| Compound | Case | Method | Remark | Result |
|---|---|---|---|---|
| a free-standing (111) film of 2 cation layers cut from monoclinic (P21/c) Hf0.5Zr0.5O2 | Hf and Zr in alternate planes, with 4 H2O taken up on each face per 49 Å² cell | HSE06 on r2SCAN+rVV10 geometries | not checked against measurements | ΔE vs. bulk m-phase (P21/c) and free H₂O at 0 K -59.0 meV per cation |
| a-InGaZnO (In:Ga:Zn = 3:1:2) | Zn atom (bonded to 5 O at 1.94 to 2.48 Å), no defects, quench #4 | HSE06 on r2SCAN geometries | such values missed their lab check; a learned potential made the glass | ⁶⁷Zn quadrupolar coupling constant C_Q -25.0 MHz |
| gaseous WO2HCl | - | PBE0-D3(BJ) | - | total dipole moment 2.20 D; highest occupied molecular orbital eigenvalue, ε_HOMO -9.66 eV; calculated E_gap (HOMO-LUMO) 6.26 eV; ZPE 39.6 kJ/mol; standard molar entropy at 298 K 321 J/(mol K); harmonic wavenumber of the most intense infrared absorption 1031 cm^-1 |
| the gas-phase dissociative electron attachment e⁻ + RuO2(OH) → RuO2 + OH⁻ | - | r2SCAN-D4//ωB97X-D3(BJ) | not checked against measurements | thermodynamic energy threshold E_thr at 0 K 2.16 eV |
| nitrogen-on-oxygen substitutional defect in InGaZnO₄ (amorphous, low density, 4.75 g/cm³) | n-type limit (EF at the CBM), chemical potentials set by ½N₂ and ½O₂, original first shell of the O site: Ga at 1.82 Å, In at 2.06 and 2.11 Å | DD-PBE0 | a learned potential made the glass; not checked against measurements, and a related check on crystals missed; a single hole may be bound too weakly; one site in one model | defect formation energy, q = 0 4.80 eV |
| Cu₂O(100) with 5.6×10¹⁴ cm⁻² bridging OH (copper native oxide model) | reaction OH* + EtOH → OEt* + H2O (EtOH = ethanol), 1.43 nm² periodic slab model | rev-vdW-DF2//r2SCAN+rVV10 | r2SCAN+rVV10 missed its lab check on barriers; a lower path may exist | ΔE‡ (from the adsorbed state) 0.74 eV; transition-state energy relative to the separated reactants 0.07 eV |
| *CH₃CH₂C → *CH₃CHC + *H over Ru(101̄5) | - | RPBE//rev-vdW-DF2 | - | forward barrier Ea,fwd, referenced to the adsorbed reactant 0.29 eV |
| SiO₂(101) (α-cristobalite, 4.9 NH₂/nm²) | band of the rock of CH3 bonded to Si (mixed with the antisymmetric Si-C stretch of CH3 bonded to Si; the 3rd highest in wavenumber of 3 such; 2 modes per cell) at the reacting site after the step N-H* + SiMe3(NMe2) → N-SiMe3* + HNMe2, slab model with a cell area of 1.6 nm² | r2SCAN+rVV10 | such values missed their lab check in r2SCAN+rVV10; one of several forms of this termination; the product may have lower forms | intensity-weighted mean harmonic frequency 686 cm^-1; harmonic band position after H → D exchange 540 cm^-1 |